At the hybrid DFT (HSE06) level, an O vacancy (charge +1; the missing O was bonded to 3 In; nearest metals In at 1.8 Å, In at 2.3 Å, In at 2.4 Å, Ga at 2.9 Å and Ga at 3.5 Å) in amorphous phase of InGaZnO4 (3 K/ps quench) (remark: not checked against measurements; a learned potential made the glass; it may ionize in a larger cell) shows an energy relative to the average of the states with one more and one fewer electron (positive means this form is never stable) of 0.51 eV.